Computed values

CaH4S2Br2 (C2/m) by vdW-DF-cx => ΔHf -0.9 eV atom⁻¹
Hg4SSe2Te (R3m) by GGA-PBEsol => ΔHf -0.2 eV atom⁻¹